DFT results

Task: estimate the r²SCAN with HSE06 band edges result for Ir2P on AlP(001) (remark: this method failed its lab check).
Answer: n-type SBH 0.30 eV and p-type SBH 1.96 eV

Task: estimate the HSE result for Er3Si5(0001)/Si(111) interface with As substituted for Si (areal density 1.3 × 10¹⁴ cm⁻²) (remark: a coarse k-mesh; a lone dopant may differ; an idealized interface; the same calculation in r2SCAN failed its lab check).
Answer: change in the conduction-band Schottky barrier with dopant segregation (doped − undoped) 0.00 eV

Q: What does HSE06 + SOC give for the Si1−xGex (x = 0.5)–Si heterointerface, coherently strained to (110)-oriented Si0.96875Sn0.03125?
A: The conduction band lineup (Si measured from Si0.5Ge0.5) is -0.186 eV, the valence band lineup (Si0.5Ge0.5 measured from Si) is 0.463 eV, the theoretical Eg(Si0.5Ge0.5) is 0.804 eV and the theoretical Eg(Si) is 1.081 eV.
Experiment gives the interface of Si with Si0.5Ge0.5 a conduction band offset of 60 meV (in size, film, 298 K, superlattice layers thicker than critical thickness, approximate, I-V transport) and a valence band offset of 360 meV, or 0.36 eV (Si0.5Ge0.5's edge is the higher, film, strained, on unstrained Si (y = 0), error 60 meV, in situ x-ray photoemission).

Q: What does r²SCAN+rVV10 give for CuPd(110) on a Pb-terminated PbTiO3(100) substrate?
A: The separation between the metal and substrate slabs is 2.32 Å.

Task: estimate the r²SCAN+rVV10 with HSE06 band edges result for CdTe(110) deposited on AgInTe2(110) (remark: not checked against measurements).
Answer: valence band lineup (CdTe measured from AgInTe2) -0.25 eV and conduction band lineup (CdTe measured from AgInTe2) 0.24 eV

Task: estimate the dielectric-dependent PBE0 result for a-TiO2 deposited on InP (remark: a learned potential made the glass; this method failed its lab check).
Answer: theoretical band-gap energy of the gate insulator 4.661 eV

Q: What does r²SCAN+rVV10 give for ZrN(100) with a monoclinic HfO2(11-1) overlayer (remark: an idealized interface; this method failed its lab check)?
A: The static (relaxed-ion) inverse interfacial capacitance is 0.0 m²/F and the EOT increase with ions allowed to relax is 0.0 Å.

Q: What does r²SCAN+rVV10 give for Li(110) on a Si2N2O(110) substrate (remark: this method failed its lab check)?
A: The work of separation W_sep is 2.22 J/m2, the adhesion energy Wad (capped at twice the metal's surface energy) is 1.10 J/m2 and the equilibrium contact angle is 0 deg.

Task: estimate the r²SCAN+rVV10 result for Al4C3(0001) with a Bi(0001) overlayer (remark: this method failed a lab check: work of separation).
Answer: work of separation W_sep 0.39 J/m2

Task: estimate the r²SCAN+rVV10 with dielectric-dependent hybrid r²SCAN band edges result for MgSiAs2(101) deposited on CdSiAs2(101), lattice match 3 (remark: not checked against measurements).
Answer: valence band lineup (MgSiAs2 measured from CdSiAs2) -0.45 eV and conduction band lineup (MgSiAs2 measured from CdSiAs2) -0.01 eV

Task: estimate the r²SCAN+rVV10 result for AlB2-type YSi2(10-11) with a LaZn5(10-10) overlayer.
Answer: work of separation W_sep 1.99 J/m2, shortest nearest-neighbor distance across the interface 2.59 Å and contact potential difference Φ(LaZn5) − Φ(YSi2) -0.96 eV

Q: What does r²SCAN+rVV10 with HSE06 band edges give for Nb6C5(110) on a Bi2Se3(0001) substrate (remark: this method failed a lab check: a barrier's change between two metals on one substrate)?
A: The p-type SBH is 0.77 eV.